formula & case & functional & remark & E_seg,min (from a bulk Ru substitutional site, negative if bound) [eV] \\
\hline
Nb in the Σ7 (0001) twist grain boundary of HCP Ru & 1.33 nm² per solute atom & DFT-r2SCAN & this method missed its lab check & -0.35 \\